monolayer In2S3 in the α-In2Se3 structure, at +4% biaxial strain, in a form with sixfold metals and the middle anion moved towards a lower metal, on the polar form's lattice | DFT (LDA) (remark: not checked against measurements) | energy relative to the polar form 60.05 meV per 5-atom cell